DFT results

We ran GGA-PBEsol on RbK7H2Cl2Br4 (No. 8) and found that its mixing enthalpy with respect to P2/m K4HClBr2 and P2/m Rb4HClBr2 is 2.971 meV atom⁻¹. We ran r²SCAN on Ca2Pb2TeS3 (I4/mmm) and found that its E_form is -1.39 eV atom⁻¹. When CaNb11Au4 (No. 5) (pair in the middle configuration) is calculated with HSE (remark: doubtful: it includes the strain energy of another functional's geometry), the energy of the pair relative to the two isolated defects is -0.062 eV. When the (11-20) surface of LiSnBr3 (R3c) (10.8 Å film) is calculated with HSE, the ionisation energy is 6.82 eV. We ran HSE on a neutral palladium vacancy defect (11-fold site) in ScPd5S (No. 123) (28-site supercell, all Δμ = 0 relative to the elemental phases) (remark: doubtful: it includes the strain energy of another functional's geometry) and found that its E_f is 1.19 eV. We ran r2SCAN+D3(BJ)-ATM on a neutral interstitial nitrogen atom in Nb2RuPd5 (No. 55) (32-site supercell, all Δμ = 0 relative to the elemental phases) and found that its E_f is 0.67 eV. When the (100) surface of LaInOSe2 (P4/nmm) (6.1 Å film) is calculated with LDA, the ionisation energy is 4.44 eV. We ran r2SCAN+rVV10 on a neutral iridium vacancy defect (site 2 of 7) in Fe3Ir13 (No. 38) (supercell size: 32 atoms) (remark: doubtful) and found that its total magnetization of the cell is 19.28 μ_B.